Computed values

GeNi2Pd4Sn2 in Pm, monoclinic by r2SCAN -> mean bond length at the Ge site for 9-fold coordination 2.548 Å, mean bond length at the Sn site for 9-fold coordination 2.687 Å